Computed values

[GGA-PBEsol] Pb8Se5Sn2Te5 [P1, no. 1]: calculated widest gap near the Fermi level = 0.218 eV, calculated gap between filled and empty levels = 0.218 eV
[r²SCAN+D3(BJ)-ATM] Nb2PdS4Se2 [C2/m, no. 12]: density of states within about 0.2 eV of the Fermi level = 0.164 states/eV per atom
[HSE] Sb3Te2(10-11) surface [R-3m, no. 166], 10.9 Å film: density of states within about 0.2 eV of the Fermi level = 0.198 states/eV per atom
[HSE] FH5Rb2Si(100) surface [I4mm, no. 107], 11.4 Å film: ionization energy = 5.0 eV